DFT results

Task: estimate the DFT (r2SCAN) result for GaO4Rb2Sc (P2/m, No. 10).
Answer: average of the 6 shortest interatomic distances from the Rb site 2.809 Å